Task: estimate the r2SCAN result for diffusion of the interstitial C along the (011) twin boundary in MnP-type NiSi (remark: not checked against measurements).
Answer: segregation energy referenced to the identical defect in bulk NiSi (negative values favor segregation) -0.66 eV